First-principles data

Fr(O2)4 [Immm, No. 71] by DFT (r2SCAN) -> mean Bader basin volume (Fr) 40.1 Å³, mean Bader basin volume (O) 13.8 Å³
Ba3SnTeS4 [Cmcm] by r²SCAN+rVV10 -> mean Bader basin volume (Ba) 27.9 Å³, mean Bader basin volume (Sn) 16.6 Å³, mean Bader basin volume (Te) 53.0 Å³, mean Bader basin volume (S) 31.9 Å³